Simulation summary

- Sr₂Y₂O₅ (space group Cmce, orthorhombic), (0 0 1) surface plane: r²SCAN specific surface energy 1.1 J m-2
- InTi3N2 (space group P63/mmc), (10-12) surface: r²SCAN specific surface energy 1.7 J m-2
- Mg₂Pd₃Au (space group Cmmm, orthorhombic), (1 0 0) surface plane: r²SCAN specific surface energy 1.4 J m-2
- Mg4CuIn3 (space group P4/mmm), (001) surface: r²SCAN specific surface energy 0.8 J m-2
- AgCr₂Se₄ (space group Fd3̄m, cubic), (2 1 0) surface plane: r²SCAN specific surface energy 0.7 J m-2
- NaSr4B3N6 (space group Im-3m), (100) surface: r²SCAN (remark: may be polar) specific surface energy 1.5 J m-2
- Ta3N (space group P6322), (10-10) surface: r²SCAN specific surface energy 3.0 J m-2
- Mg2SnGeN4 (space group Pc), (010) surface: r²SCAN specific surface energy 1.8 J m-2
- Ca₂InTaO₆ (space group R3, rhombohedral), (011̄5) surface plane: r²SCAN specific surface energy 1.4 J m-2
- Ga₃O₃(PO₄) (space group R3m, rhombohedral), (314̄2) surface plane: r2SCAN+rVV10 (remark: may be polar) specific surface energy 1.7 J m-2
- LiB₆ (space group Pm3̄m, cubic), (1 1 0) surface plane: r²SCAN specific surface energy 1.4 J m-2
- K₂ZnS₂ (space group Ibam, orthorhombic), (0 1 0) surface plane: r²SCAN specific surface energy 0.2 J m-2
- Sc₄Ge₃ (space group I4̄3d, cubic), (3 2 1) surface plane: r²SCAN specific surface energy 1.5 J m-2
- Fe₈Si (space group C2/m, monoclinic), (2 0 1̄) surface plane: r²SCAN specific surface energy 2.5 J m-2
- TaZn₂ (space group P6₃/mmc, hexagonal), (202̄3) surface plane: r²SCAN specific surface energy 2.4 J m-2
- LiCu₂TaSe₄ (space group P4̄2m, tetragonal), (0 0 1) surface plane: r²SCAN specific surface energy 0.3 J m-2
- MnRhZn₆ (space group Fm3̄m, cubic), (1 1 0) surface plane: r²SCAN specific surface energy 1.3 J m-2
- TiCuSiAs (space group P4/nmm), (001) surface: GGA-PBEsol specific surface energy 1.4 J m-2
- cyclododecasulfur (S), (1 1 0) surface plane: r2SCAN+rVV10 specific surface energy 0.1 J m-2
- orthorhombic perovskite LaYO₃, (1 0 0) surface plane: r²SCAN specific surface energy 1.1 J m-2
- Hf₂TiN (space group P6₃/mmc, hexagonal), (101̄1) surface plane: r²SCAN specific surface energy 2.1 J m-2
- Li₂NiMn(PO₄)₂ (space group P2₁/m, monoclinic), (1 0 2̄) surface plane: r2SCAN+U specific surface energy 0.7 J m-2
- TiTaSbO₆ (space group P1̄, triclinic), (0 0 1) surface plane: r²SCAN (remark: may be polar) specific surface energy 1.6 J m-2
- Cd₃TeSe₂ (space group Fdd2, orthorhombic), (1 0 0) surface plane: r2SCAN+rVV10 specific surface energy 0.4 J m-2